DFT results

Task: estimate the r2SCAN result for Zr₃O₃N₂ (Cmc2₁).
Answer: largest shear thickness coupling k2 0.7 %, largest clamped film e31f 0.23 C/m² and largest harvesting figure 0.25 GPa

Task: estimate the r2SCAN result for Cu₃NbSeS₃ (R3m).
Answer: largest shear thickness coupling k2 1.1 %, largest clamped film e31f 0.15 C/m² and largest harvesting figure 0.39 GPa

Task: estimate the r2SCAN result for Ga3VO7 (R3m).
Answer: largest shear thickness coupling k2 2.9 %, largest clamped film e31f 0.56 C/m² and largest harvesting figure 3.3 GPa

Task: estimate the r2SCAN+U and HSE06 result for CaV₄O₁₀ (Pmm2).
Answer: largest shear thickness coupling k2 1.0 %, largest clamped film e31f 0.20 C/m² and largest harvesting figure 0.43 GPa

Task: estimate the r2SCAN+rVV10 and r2SCAN result for K₃BiS₃ (P2₁3).
Answer: largest shear thickness coupling k2 0.2 %, largest clamped film e31f 0.05 C/m² and largest harvesting figure 0.03 GPa

Task: estimate the r2SCAN result for CdZnSi2As4 (I-4).
Answer: largest shear thickness coupling k2 0.1 %, largest clamped film e31f 0.15 C/m² and largest harvesting figure 0.2 GPa

Q: What does r2SCAN and HSE06 give for La₃MnGaS₇ (P6₃)?
A: The largest shear thickness coupling k2 is 17.7 %, the largest clamped film e31f is 1.41 C/m² and the largest harvesting figure is 7.9 GPa.

Q: What does r2SCAN give for CuScS₂ (P3m1)?
A: The largest shear thickness coupling k2 is 1.9 %, the largest clamped film e31f is 0.46 C/m² and the largest harvesting figure is 1.2 GPa.

Q: What does r2SCAN give for AgBS₂ (R3c)?
A: The largest shear thickness coupling k2 is 2.2 %, the largest clamped film e31f is 0.18 C/m² and the largest harvesting figure is 0.6 GPa.

Task: estimate the r2SCAN result for Ga₃AsS₃ (Cm).
Answer: largest shear thickness coupling k2 2.4 %, largest clamped film e31f 0.26 C/m² and largest harvesting figure 0.68 GPa

Q: What does r2SCAN give for Ca₃LaP₃ (P2₁3)?
A: The largest shear thickness coupling k2 is 1.4 %, the largest clamped film e31f is 0.36 C/m² and the largest harvesting figure is 0.59 GPa.

Task: estimate the r2SCAN result for Cu3NbTe2S2 (Cmm2).
Answer: largest shear thickness coupling k2 1.7 %, largest clamped film e31f 0.17 C/m² and largest harvesting figure 0.41 GPa